Calculations on SnSe₂ [Fd3̄m] (on the lattice of SnS2) with LDA yield a lowest optical phonon at the zone centre (negative if imaginary) of 30.46 cm⁻¹.